DFT results

Q: What does r2SCAN give for BaCd2 (space group Imma) (r2SCAN structure, axes a < b < c)?
A: The ballistic-limit conductance per cross-sectional area, current crossing the (001) plane is 0.240 ×10¹⁵ S/m², the ballistic-limit conductance per cross-sectional area, current crossing the (100) plane is 0.276 ×10¹⁵ S/m², the ballistic-limit conductance per cross-sectional area, current crossing the (010) plane is 0.226 ×10¹⁵ S/m², the ballistic-limit conductance per cross-sectional area, current crossing the (110) plane is 0.270 ×10¹⁵ S/m², the ballistic-limit conductance per cross-sectional area, current crossing the (101) plane is 0.265 ×10¹⁵ S/m² and the ballistic-limit conductance per cross-sectional area, current crossing the (011) plane is 0.244 ×10¹⁵ S/m².

Task: estimate the r2SCAN+rVV10 result for polar Pca2₁ ZrO2 containing Er on 6.25% of cation sites together with compensating O-site vacancies on 1.56% of O sites (no applied stress, one SQS realization with cell contents Zr30Er2O63).
Answer: average AIM (Bader) charge of Er 2.20 e, average AIM (Bader) charge of Zr 2.69 e and average AIM (Bader) charge of O -1.35 e

Q: What does ωB97M-V/SMD//B3LYP-D4 give for the aqueous cleavage of the Si-O bond of SiH-O at a corner of the cage Si4O6, whose other corners bear H (a cluster model of hydrogen silsesquioxane) by water (+3 explicit H2O, pure H2O, associative) (remark: this method missed its lab check; no saddle was found, so a constrained structure stands in for it)?
A: The ΔE_elec of TS1 (Si-O formation) vs. separated reactants is -15.1 kJ mol⁻¹.

Task: estimate the harmonic transition-state theory on rev-vdW-DF2 result for the reaction Cu(acac)2* → Cu(CH3C(O)CHC(CH2)O)(acac)* + H* on Al-terminated θ-CuAl2(001) precovered with 5.5 C2H5 per nm² (1.83 nm² cell, acac: acetylacetonate) (remark: this method missed its lab check on clean surfaces' barriers; the surface itself rearranges; it may split as it lands; the layer rearranges into a higher form than its reference, and a lower one may exist; may be too fast, as any rise to the separated fragments isn't counted).
Answer: log10 of the rate constant of the forward reaction in s⁻¹ at 200 °C -1.4, log10 of the rate constant of the forward reaction in s⁻¹ at 300 °C 0.4 and log10 of the rate constant of the forward reaction in s⁻¹ at 400 °C 1.6

Task: estimate the rev-vdW-DF2 result for W(NtBu)2(NMe2)2 adsorbed on bare Mo(110) (coverage 0.65 × 10¹⁴ cm⁻², molecular state) (remark: partly dissociated, with a bond stretched by over 18%; at best metastable, as a reacted form is lower in r2SCAN+rVV10).
Answer: minimum W-Mo distance between adsorbate W and surface Mo 2.68 Å

Q: What does r2SCAN+rVV10 with PBEsol's Born charges and ε∞ give for Sr-deficient perovskite SrTiO3 with 1 Sr-site vacancy and 2 Sr-site Y per 4 f.u. (most stable configuration found, fully relaxed, Pm symmetry, pseudocubic a ≤ b ≤ c, clamped single-domain values at 0 K) (remark: this method missed its lab check; the cell is polar, so this may be a frozen ferroelectric's response; omits the quantum motion that keeps real SrTiO3 non-polar)?
A: The directionally averaged static relative permittivity εr is 55.9, the zero-frequency relative permittivity along a is 51.8, the zero-frequency dielectric constant for E ∥ b is 32.7 and the static permittivity εc is 83.1.

Task: estimate the HISS result for N on O's site in amorphous In-Ga oxide (In:Ga = 1:1) (at an O site originally bonded to Ga at 1.84 Å, Ga at 1.86 Å, In at 2.08 Å, Fermi level at the conduction band minimum, against ½N2 and ½O2) (remark: a learned potential made the glass; not checked against measurements, and a related check on crystals missed; a single hole may be bound too weakly; one site in one model).
Answer: formation energy in charge state 0 4.70 eV

Q: What does r2SCAN give for Ga2 Mg1 Sc2 (space group P4/mbm, No. 127) (r²SCAN geometry)?
A: The ballistic-limit conductance per cross-sectional area, current crossing the (001) plane is 0.553 ×10¹⁵ S/m², the ballistic-limit conductance per cross-sectional area, current crossing the (100) plane is 0.360 ×10¹⁵ S/m², the ballistic-limit conductance per cross-sectional area, current crossing the (110) plane is 0.357 ×10¹⁵ S/m², the ballistic-limit conductance per cross-sectional area, current crossing the (101) plane is 0.538 ×10¹⁵ S/m² and the ballistic-limit conductance per cross-sectional area, current crossing the (111) plane is 0.517 ×10¹⁵ S/m².

Q: What does r2SCAN+rVV10 give for single Cd atom on suspended h-BN monolayer with a tetravacancy centred on one N whose 6 edge atoms are each terminated by one H (at the first-order saddle point of the penetration path)?
A: The d⊥ from the sheet mid-plane is 0.08 Å, the Bader charge on the Cd atom is 0.10 e, the Hirshfeld moment on Cd is 0.00 μ_B, the total spin moment M_tot is 0 μ_B, the nearest-neighbor Cd–H distance is 2.19 Å and the nearest-neighbor Cd–N distance is 2.63 Å.

Q: What does r2SCAN+rVV10 give for 12.5 cat% Y-doped polar orthorhombic ZrO2 (Pca21) with charge-compensating vacancies on 3.12% of the oxygen sites and dopants sequentially filling neighboring cation layers perpendicular to the c axis (at zero stress, Zr28Y4O62 supercell without domain walls, tensor axes: 1 long axis, 3 along P (P = 0 in fluorite)) (remark: the polar phase is strongly distorted)?
A: The clamped-ion C33 is 434 GPa.

Q: What does optB88-vdW//rev-vdW-DF2 give for atomic chlorine adsorbed as a layer on Hf/N-terminated HfN(100) (supercell area of 1.03 nm²) (remark: not checked against measurements; the program warned about an electronic state)?
A: The average formation energy per adsorbate at a coverage of 1.0 nm⁻², relative to gas-phase Cl2 is -3.47 eV, the average formation energy per adsorbate at a coverage of 1.9 nm⁻², relative to gas-phase Cl2 is -3.42 eV, the average formation energy per adsorbate at a coverage of 3.9 nm⁻², relative to gas-phase Cl2 is -3.35 eV, the average formation energy per adsorbate at a coverage of 4.9 nm⁻², relative to gas-phase Cl2 is -3.32 eV, the average formation energy per adsorbate at a coverage of 6.8 nm⁻², relative to gas-phase Cl2 is -3.15 eV and the average formation energy per adsorbate at a coverage of 7.8 nm⁻², relative to gas-phase Cl2 is -3.12 eV.

Q: What does LAK on r2SCAN geometries give for an O atom (bonded to 1 In, 1 Ga and 1 Zn; to 2 In, 1 Ga and 1 Zn without the defect; 3.86 Å from the defect) at an O vacancy holding two H (charge +2; as one H on metal and a hydroxyl; the missing O was bonded to 2 In and 1 Zn; nearest metals In at 2.0 Å, Zn at 2.5 Å, Zn at 2.8 Å, Zn at 3.7 Å and Ga at 4.0 Å) in low-density amorphous InGaZnO4 (4.75 g/cm³) (remark: such values missed their lab check; a learned potential made the glass; includes a lasting rearrangement of the glass)?
A: The ¹⁷O QCC (C_Q) is 4.47 MHz.

Q: What does transition-state theory with Eckart tunneling on PBE0-D3(BJ)//ωB97X-D3(BJ) give for the gas-phase reaction Ru(C2H5)Cp(CO)2 + Si(OH)(NH2)3 → Ru(OSi(NH2)3)(C2H5)(CO)2 + CpH (second reactant: a molecular model of a silanol on nitride; surface modeled: silicon nitride) (remark: not checked against measurements; another of the model's groups binds in the highest saddle, which may lie too low; part of the path wasn't followed, so the barrier may be higher)?
A: The log10 of the high-pressure-limit rate constant (cm³ molecule⁻¹ s⁻¹) at 100 °C is -27.0, the log10 of the high-pressure-limit rate constant (cm³ molecule⁻¹ s⁻¹) at 200 °C is -25.0, the log10 of the high-pressure-limit rate constant (cm³ molecule⁻¹ s⁻¹) at 300 °C is -23.7 and the log10 of the high-pressure-limit rate constant (cm³ molecule⁻¹ s⁻¹) at 400 °C is -22.7.

Task: estimate the PBEsol result for wurtzite AlN with La on 33.3% of the cation sites (stress-free, one quasi-random Al32La16N48 cell, single domain) (remark: the same calculation in r2SCAN+rVV10 missed its lab check).
Answer: piezoelectric strain coefficient d33 12.1 pm/V, piezoelectric strain coefficient d31 -7.1 pm/V, piezoelectric strain coefficient d15 -21.5 pm/V and effective d33,f of a film clamped by its substrate, along c 5.76 pm/V

Task: estimate the r2SCAN+rVV10 result for one H2 molecule on free-standing graphene with a six-atom hole (one ring) (in the van der Waals well) (remark: the molecule can also react with the sheet).
Answer: maximum atomic displacement Δr_max within the membrane 0.01 Å, net spin magnetic moment μs 0.00 μ_B, size of the largest atomic moment that opposes the main one (in its PAW sphere) 0.58 μB and size of the largest atomic moment (in its PAW sphere) 0.58 μB

Task: estimate the r2SCAN result for the CsCl-type RuAl(110) / 7 atomic planes of Ta-terminated rock-salt TaN(111) / CsCl-type RuAl(110) junction (listed from the bottom up, matched at 8:12:8 surface cells, strained by up to 3%, each crystal's close-packed rows turned from the last one's by 7° then 7°) (remark: an idealized interface).
Answer: net Bader charge per unit area on the bottom RuAl layer -3.9 e/nm², total Bader net charge of the TaN divided by cross-sectional area 7.7 e/nm² and net Bader charge per area of the upper RuAl -3.9 e/nm²

Q: What does r2SCAN+rVV10//rev-vdW-DF2 give for NCCN(ads) on Ru(10-15) (remark: the same calculation in rev-vdW-DF2 missed its lab check)?
A: The formation energy taking NH3(g), CH4(g) and H2(g) as reference states is 3.85 eV.

Task: estimate the HSE06 result for an O vacancy near the interface of Hf0.5Zr0.5O2/SiO2 on Si(001) (1.7 Å into the amorphous SiO2 from interface 3, the second interface of SiO2 with Hf0.5Zr0.5O2, at a site bonded to 2 Si) (remark: one site in one model; one charge is only metastable; this method missed its lab check).
Answer: +1/0 trap level above the silicon valence band edge -0.89 eV, depth of the (+1/0) transition level below the Si conduction band edge 2.02 eV, thermodynamic charge-state transition energy (+1/0) measured from the valence band top of amorphous Hf0.5Zr0.5O2 2.40 eV, E_CBM(a-Hf0.5Zr0.5O2) − ε(+1/0) 2.91 eV, thermodynamic charge-state transition energy (+1/0) measured from the valence band top of amorphous SiO2 2.94 eV and E_CBM(a-SiO2) − ε(+1/0) 4.53 eV

Q: What does a collision-limit estimate on PBE0-D3(BJ) give for the gas-phase reaction NbF5(NCMe) → NbF5 + MeCN (NCMe: acetonitrile) (remark: not checked against measurements)?
A: The maximum possible log10 k∞ at 200 °C, k∞ in s⁻¹ is 9.2, the maximum possible log10 k∞ at 300 °C, k∞ in s⁻¹ is 10.6 and the maximum possible log10 k∞ at 400 °C, k∞ in s⁻¹ is 11.7.

Task: estimate the ωB97M-V//ωB97X-D3(BJ) result for the gas-phase dissociation SnF4(thf) → SnF3(thf) + F (thf: tetrahydrofuran) (remark: not checked against measurements).
Answer: bond dissociation energy D_0 4.79 eV

Q: What does HSE06 + Boltzmann transport with a constant mean free path give for B3 Rh7 (space group P63mc, No. 186) (r²SCAN geometry) (remark: the same calculation in r2SCAN missed its lab check)?
A: The normal Hall coefficient at 295 K (low field along a, negative for n-type conduction) is -0.689 ×10⁻¹⁰ m³/C, the low-field ordinary RH (295 K, H ∥ c) is 2.31 ×10⁻¹⁰ m³/C and the ordinary RH at 295 K (low-field limit, directional average, negative if electron-like) is 0.313 ×10⁻¹⁰ m³/C.

Q: What does B3LYP-D4/C-PCM give for the reaction of H3O⁺(aq) with the GaAs model cluster Ga(OH)2(H2O)-AsH2 that hydrolyzes the Ga–As bond (4 extra explicit H2O, [etchant] = 1 M, hydrolysis pathway) (remark: this method missed its lab check; the metal has fewer neighbors than in many solids, so may react far more easily than its film; the metal may hold too few waters; ωB97M-V's barriers on metals are below measured ones)?
A: The rise in G at 25 °C evaluated between the same two points as the ωB97M-V barrier is 71.6 kJ mol⁻¹.

Task: estimate the r2SCAN+rVV10//rev-vdW-DF2 result for gaseous W2F8S2 in the saturated vapor over solid WSF4 (chain structure, space group Pca21, 8 formula units per primitive cell) (remark: the same calculation in rev-vdW-DF2 missed its lab check on differences between like compounds; melting and decomposition are ignored).
Answer: mole fraction at the temperature giving a vapor pressure of 1 Torr 0.0026

Task: estimate the RPBE on r2SCAN geometries result for vacancy-mediated Li diffusion in Al1 Ru1 (space group Pm-3m, No. 221) (occupying the Ru lattice site, associated with a missing Ru atom) (remark: not checked against measurements).
Answer: solute–vacancy binding energy (positive = attractive) 0.23 eV

Q: What does PBE0-D3(BJ) give for gaseous CH3C(CH2)CCH?
A: The minimum C-H distance is 1.060 Å, the longest C–H bond distance is 1.09 Å, the shortest C-C bond length is 1.200 Å and the maximum carbon–carbon bond distance is 1.50 Å.

Q: What does r2SCAN+rVV10 give for a Hf atom (in Cl3Hf; bonded to 3 Cl, and to 2 O of the surface) of the adsorbed product of the step O-H* + HfCl4 → O-HfCl3* + HCl on non-crystalline SiO2 carrying 4.1 OH per nm² of surface (surface coverage 0.69 nm⁻²) (remark: one small patch, and a learned potential made the glass; the surface is metastable, as it has a lower form; the product may have lower forms)?
A: The distance from Hf to its nearest bonded Cl neighbour is 2.30 Å, the maximum Hf–Cl bond length is 2.40 Å, the closest Hf–O contact distance to the surface is 1.96 Å, the longest Hf–O bond length to the surface is 2.21 Å and the vertical distance above the highest heavy atom of the adsorbate-free surface is 1.2 Å.

Task: estimate the scalar-relativistic r2SCAN result for a two-atom system of uncharged C and Pt in free space (lab energies for Pt on stationary C, classical scattering off the repulsive wall of the lowest electronic state found) (remark: not checked against measurements).
Answer: nuclear stopping cross-section εn at an incident energy of 1724 eV 484 eV Å², nuclear stopping cross-section εn at an incident energy of 5173 eV 914 eV Å², nuclear stopping cross-section εn at an incident energy of 17242 eV 1550 eV Å² and nuclear stopping cross-section εn at an incident energy of 51726 eV 2180 eV Å²

Task: estimate the r2SCAN result for an O atom (bonded to 3 In and 1 Zn; 4.00 Å from the defect) at an O vacancy (charge +2; the missing O was bonded to 2 In and 1 Ga; nearest metals In at 2.2 Å, In at 2.5 Å, Ga at 3.0 Å, Ga at 3.1 Å and In at 3.3 Å) in amorphous In-Ga-Zn oxide (In:Ga:Zn = 3:1:2) (remark: such values missed their lab check; a learned potential made the glass; includes a lasting rearrangement of the glass).
Answer: ¹⁷O QCC (C_Q) 1.90 MHz and asymmetry parameter η of the electric field gradient tensor 0.73

Q: What does optB88-vdW//rev-vdW-DF2 give for SiH3OC(CH3)(CHC(CH3)(O)) adsorbed on Si-terminated MnP-type RhSi(011) (axes b < a < c) (remark: the same calculation in rev-vdW-DF2 missed its lab check; a lower, chelated state may have been missed)?
A: The adsorption energy, with more negative values meaning stronger binding is -2.07 eV and the E_form using CH4, H2O, SiH4 and H2 gases as references is 2.93 eV.

Q: What does transition-state theory on r2SCAN+rVV10 (no better than guessing on published processes) give for the initial uptake of (1,3-cyclohexadiene)(p-cymene)ruthenium with no inhibitor on bare Ru(0001) as against amorphous SiO2 with 4.1 × 10¹⁴ OH/cm² (precursor supplied at 10 Pa) (remark: this method missed its lab check on sticking probabilities; first steps on ideal surfaces, not a film's selectivity; one patch of a glass that a learned potential made; the limits are for a further step that takes 1 s or no time; the slab has a lower form; this approach missed its lab check on selectivity; uptake on Ru(0001) may be too high; uptake on SiO2 may be too low)?
A: The lower bound on the orders of magnitude by which uptake is faster on Ru(0001) than on SiO2 at 150 °C is 1.3, the lower bound on the orders of magnitude by which uptake is faster on Ru(0001) than on SiO2 at 250 °C is 2.3, the lower bound on the orders of magnitude by which uptake is faster on Ru(0001) than on SiO2 at 350 °C is 3.1, the upper bound on log10 of the uptake-rate ratio, Ru(0001) to SiO2, at 150 °C is 7.1, the upper bound on log10 of the uptake-rate ratio, Ru(0001) to SiO2, at 250 °C is 9.6 and the upper bound on log10 of the uptake-rate ratio, Ru(0001) to SiO2, at 350 °C is 11.3.

Q: What does scalar-relativistic CCSD(T) give for an isolated pair of neutral V and Rh atoms (lowest electronic state found, classical scattering by the repulsive part of the potential, by centre-of-mass energy) (remark: not checked against measurements; less sure, as one determinant describes the pair poorly)?
A: The σMT(E = 100 eV) is 3.64 Å², the σMT(E = 300 eV) is 2.37 Å², the σMT(E = 1000 eV) is 1.36 Å² and the σMT(E = 3000 eV) is 0.706 Å².

Q: What does r2SCAN on r2SCAN+rVV10 geometries give for a C atom (in C6H15O3Si; bonded to 2 H, O and C; C-O 1.43 Å, C-C 1.51 Å) of reacted Si(OEt)4 (split into C6H15O3Si (on W) and C2H5O (on W)) on bare W(110) slab (surface coverage 0.88 nm⁻²) (remark: other products may be lower)?
A: The ground-state QTAIM charge of C is 0.53 e.